DFT results

r2SCAN+rVV10 gives a neutral I-on-Cl antisite in In4ClI3 [Cmmm] (32-atom cell, from the pure elements) (remark: doubtful: the cell's symmetry or starting geometry may have kept it from a lower structure) a formation energy of 0.40 eV.

PET-OMAD-S (machine-learned potential) predicts that the (110) surface plane of TiRh5Ga4 [No. 123] (4.2 Å film) has a surface formation energy of 1.60 J/m2.

DFT (r2SCAN) gives Se_P (next to 2 Al and 2 B) in GaAl3B2P6 [No. 5] (1 in 18) a cell parameter a of 5.146 Å, a unit cell dimension b of 15.89 Å, a cell length c of 5.148 Å, a mean dopant-site bond length (CN = 4) of 2.392 Å and a relative change in volume per atom of 0.981 %.

hybrid DFT (HSE06) predicts that α-diniobium carbide [No. 62] has a bulk modulus K of 252 GPa.

LDA (VWN) predicts that Cu3Au-type MnPt3 has a DOS within ~0.4 eV of EF of 0.895 states/eV per atom, an electron spin polarization in an energy window around EF of 41.74 % and a largest on-site spin moment of 3.636 μ_B. In the lab, it shows an ordered moment of 3.6 μB (Cu3Au type, for Mn, 77 K, atomically ordered).

MS-B86bl gives a thin film exposing the (110) face of MgY2Ag (about 10 Å thick) a theoretical band gap Eg of 0.00 eV.

DFT (r2SCAN) gives Au4GeSb3 [No. 221] a cell parameter a of 5.638 Å.

hybrid DFT (HSE06) gives Va_Si^{0} in CaFe2Si2 [No. 139] (25-atom cell, from the pure elements) (remark: doubtful: it includes the strain energy of another functional's geometry) a formation energy of 1.53 eV.

GAM predicts that Zr2S3 [No. 163] has a DOS within ~0.4 eV of EF of 0.463 states/eV per atom.

DFT (r2SCAN) gives Va_Si^{0} (site 6 of 7) in Ge5Si7 [No. 6] (24-atom cell) a mean outward NN displacement Δr around the defect of -0.532 Å and a max. displacement of host atoms of 2.057 Å.

hybrid DFT (HSE06) gives a (100) film of ZrRu2Si2 (about 8 Å thick (on the ordered crystal's own axes), with Co for the outermost Ru) an E_vac − EF of 4.55 eV.

DFT (r2SCAN) gives MgBiO3 [R-3] a cell parameter a of 5.568 Å and a cell length c of 15.05 Å.